With PBE+D3(BJ), we obtain for Mg2Br3Cl in Cm a V/N of 25.4 Å^3/atom.
Calculations on an atomically thin sheet of rhombohedral PbBrI in R3m, rhombohedral (1 monolayer) with r2SCAN+rVV10 yield a cleavage energy of 0.17 J m-2.